First-principles data

Compound, Symmetry, Case, Theory, Result
intermetallic Ni3Al, No. 221, "randomly placed Al atoms on Ni sites, 12.0 per 100 lattice sites, or 16% of the Ni sites, begun with parallel moments", GGA-PBEsol, typical distance from Al to the nearest Al 2.62 Å; typical distance from Al to the nearest Ni 2.41 Å; typical distance from Ni to the nearest Ni 2.48 Å
intermetallic Zr3Al, No. 221, "randomly placed Al atoms on Zr sites, 5.8 per 100 lattice sites, or 8% of the Zr sites", GGA-PBEsol, typical distance from Al to the nearest Al 3.06 Å; typical distance from Al to the nearest Zr 2.99 Å; typical distance from Zr to the nearest Zr 3.00 Å
intermetallic RuAl, No. 221, "randomly placed Ru atoms on Al sites, 6.1 per 100 lattice sites, or 12% of the Al sites, begun with parallel moments", GGA-PBEsol, typical distance from Al to the nearest Al 2.94 Å; typical distance from Al to the nearest Ru 2.56 Å; typical distance from Ru to the nearest Ru 2.61 Å